orthorhombic PtSi (Pnma)
functional: r2SCAN meta-GGA
compression modulus: 189 GPa

ordered LiW2O4I1.5Br3.5 (P-1), (1 0 0) surface plane
functional: r2SCAN meta-GGA
surface energy γ: 0.03 J/m2